ωB97X-D3(BJ) predicts that the reaction of TiBr<sub>2</sub>I<sub>2</sub> with HI to form TiBrI<sub>3</sub> and HBr in the gas phase has a reacting Ti-Br bond length in reactant 1 of 2.30 angstrom, a Mayer bond order of the reacting Ti-Br bond in the first reactant of 1.24, a Hirshfeld charge of Ti in the first reactant of 0.24 e, a d(H–I) of the reacting bond in the second reactant of 1.61 angstrom and a Mayer bond order (MBO) of the reactive H–I bond in the second reactant of 0.99.

ωB97X-D3(BJ) predicts that the reactant complex of the gas-phase abstraction TiBr4 + GeH3 → TiBr3 + GeH3Br (doublet) has a scissile Ti–Br bond distance of 2.30 angstrom, a titanium-bromine bond order from Mayer analysis for the bond that the reaction breaks of 1.21, a Ge–Br distance (bond formed in the reaction) of 3.69 angstrom and a MBO(Ge–Br) for the bond formed during the reaction of 0.02.